BaNbNiAs2 in I-4m2, neutral As-site vacancy (V_{As}), cell size N_atoms = 25 | HSE12s | electronic DOS in a window of about ±0.4 eV centered on the Fermi energy: 0.456 states/eV per atom
Ga5AlN5As in Cm, neutral As antisite on the Ga site (As_{Ga}) (site 5 of 5), cell size N_atoms = 36 | GGA-PBEsol | electronic DOS in a window of about ±0.4 eV centered on the Fermi energy: 0.072 states/eV per atom
SnW2MoS8 in Pmm2 | r2SCAN+D3(BJ) | electronic DOS in a window of about ±0.4 eV centered on the Fermi energy: 0.187 states/eV per atom
ZrTi2In5 in I4/mmm, neutral Zr antisite on the In site (Zr_{In}) (next to 6 In, 4 Ti and 2 Zr), cell size N_atoms = 32 | r²SCAN | electronic DOS in a window of about ±0.4 eV centered on the Fermi energy: 0.603 states/eV per atom
Mg5VRh6 in Cmmm | GGA-PBEsol | electronic DOS in a window of about ±0.4 eV centered on the Fermi energy: 0.492 states/eV per atom
Mn in P63/mmc, Ni substituting for Mn (site 1 of 2), 16.7% Ni | GGA-PBEsol (remark: doubtful: the average over energy may be far from the value at the Fermi level itself, and can even change the other way) | electronic DOS in a window of about ±0.4 eV centered on the Fermi energy: 1.385 states/eV per atom
Pd4AgZn5 in P4/mmm, Ag-site Pt (Pt_{Ag}), site fraction 1/4 | MS1 | electronic DOS in a window of about ±0.4 eV centered on the Fermi energy: 0.246 states/eV per atom
Pd7Au6Sn3 in P4/mmm, neutral C at an interstitial site (C_{i}), cell size N_atoms = 32 | HSEsol | electronic DOS in a window of about ±0.4 eV centered on the Fermi energy: 0.284 states/eV per atom
Hf3Ti4C2N5 in R3m, N-site O (O_{N}) (site 2 of 5), 6.67% O-doped | GGA-PBEsol | electronic DOS in a window of about ±0.4 eV centered on the Fermi energy: 0.321 states/eV per atom
Li3SrTa4O12 in Im-3 | GGA-PBEsol | electronic DOS in a window of about ±0.4 eV centered on the Fermi energy: 0.138 states/eV per atom
trigonal BaSi2, Ba-site Na (Na_{Ba}), 16.7% Na-doped | SCAN | electronic DOS in a window of about ±0.4 eV centered on the Fermi energy: 0.259 states/eV per atom
ScHfZnIn in P4mm, Ag substituting for Zn, 1 in 8 | optPBE-vdW | electronic DOS in a window of about ±0.4 eV centered on the Fermi energy: 0.817 states/eV per atom
MnFe2Rh9 in P4/mmm, neutral Rh vacancy (site 1 of 4), 48-atom cell | r²SCAN (remark: not the ground state) | electronic DOS in a window of about ±0.4 eV centered on the Fermi energy: 1.117 states/eV per atom | spin polarization ratio near the Fermi energy: 11.92 % | max. atomic spin moment ms: 3.947 μB
Mg3TiRh4 in P4/mmm | GGA-PBEsol | electronic DOS in a window of about ±0.4 eV centered on the Fermi energy: 0.417 states/eV per atom
U3Bi4 in I-43d, Bi-site Pb (Pb_{Bi}), 6.25% Pb-doped | GGA-PBEsol | electronic DOS in a window of about ±0.4 eV centered on the Fermi energy: 2.803 states/eV per atom | spin polarization ratio near the Fermi energy: 79.67 % | net spin magnetisation per cell: 25.87 μB | max. atomic spin moment ms: 2.054 μB
NbCuAl2 in P4/mmm | r²SCAN | electronic DOS in a window of about ±0.4 eV centered on the Fermi energy: 0.268 states/eV per atom